r2SCAN on HSE06 geometries predicts that interstitial F in wurtzite GaN (space group P63mc) (charge 0, spin 1/2, about Cs symmetry, nucleus: Ga with 4 N at 1.95 Å, 1.95 Å from the atom with the most spin, mean of 2 alike) (remark: this charge is never the stable one; the isotropic part lacks core polarization; in a test radical the isotropic part was over 25% off the all-electron value) has a ⁶⁹Ga isotropic hyperfine coupling of -70.5 MHz and a dipolar hyperfine coupling T(⁶⁹Ga) (A∥ = A_iso + 2T) of -2.14 MHz. HSE06 gives a vacancy of Zn next to a vacancy of Zn in InGaZnO4 (space group P2/m) (Ga and Zn ordered in rows, charge -1, spin 1/2, about C1 symmetry, nucleus: Ga with 5 O at 1.88 to 2.06 Å, 2.89 Å from the atom with the most spin) (remark: the isotropic part lacks core polarization) a ⁶⁹Ga isotropic hyperfine coupling of -44.7 MHz and a dipolar hyperfine coupling T(⁶⁹Ga) (A∥ = A_iso + 2T) of 1.57 MHz. r2SCAN on HSE06 geometries predicts that a fluorine–vacancy defect pair (F_O–V_Ga) in monoclinic gallium oxide (charge 0, spin 1, on the Ga site with 4 O at a mean 1.84 Å and the O site with 3 Ga at a mean 1.91 Å, about C1 symmetry, nucleus: Ga with 6 O at 1.89 to 2.03 Å, part of the defect, 3.69 Å from the atom with the most spin) (remark: the isotropic part lacks core polarization; in a test radical the isotropic part was over 25% off the all-electron value) has a ⁶⁹Ga isotropic hyperfine coupling of -38.7 MHz and a dipolar hyperfine coupling T(⁶⁹Ga) (A∥ = A_iso + 2T) of -0.86 MHz. r2SCAN on HSE06 geometries gives a vacancy–hydrogen defect pair (V_As–H_i) in gallium arsenide (charge -1, spin 1/2, about C1 symmetry, nucleus: Ga with 3 As at 2.49 to 2.67 Å, 1 Ga at 2.73 Å and 1 H at 2.77 Å, 3.62 Å from the atom with the most spin) (remark: this charge is never the stable one; rough, as it's sensitive to the k-mesh; the isotropic part lacks core polarization; in a test radical the isotropic part was over 25% off the all-electron value) a ⁶⁹Ga isotropic hyperfine coupling of 323 MHz and a dipolar hyperfine coupling T(⁶⁹Ga) (A∥ = A_iso + 2T) of 6.62 MHz. DD-PBE0 on HSE06 geometries predicts that a gallium–phosphorus divacancy (V_Ga–V_P) in gallium phosphide (charge -1, spin 1/2, about Cs symmetry, nucleus: Ga with 3 P at 2.33 to 2.34 Å, with the most spin, mean of 2 alike) (remark: this charge is never the stable one; the isotropic part lacks core polarization) has a ⁶⁹Ga isotropic hyperfine coupling of 230 MHz and a dipolar hyperfine coupling T(⁶⁹Ga) (A∥ = A_iso + 2T) of 43.8 MHz.